Ge1 In3 Sb1 Se7 [P3m1, #156] / PBE0@PBE / calculated band gap: 1.05 eV